Simulation summary

| Compound | System | Method | Remark | Result |
|---|---|---|---|---|
| β-Si3N4(0001) with NH2 and NH coverages of 6.0 and 6.0 nm⁻² | band of the antisymmetric Si-N stretch of NH bonded to two Si (mixed with the bend of NH bonded to two Si; one mode per cell) at the reacting site before the step N-H* + MoF6 → N-MoF5* + HF, 1.5 nm² cell | r2SCAN+rVV10 | less sure, as it couples to atoms that were held | relative weight of the specified vibration in the band 62 % |
| amorphous oxide of In and Zn in the atomic ratio 1:1 | O atom (bonded to 1 In and 3 Zn; 3.38 Å from the defect) at interstitial H (charge -1; as a hydroxyl; nearest metals Zn at 2.5 Å, Zn at 2.5 Å, Zn at 2.6 Å, In at 2.6 Å and In at 2.6 Å) | HSE06 on r2SCAN geometries | such values missed their lab check; a learned potential made the glass; metals trap two of the electrons, and in HSE06 such forms are almost never as stable as charge +1 | ¹⁷O C_Q 2.08 MHz |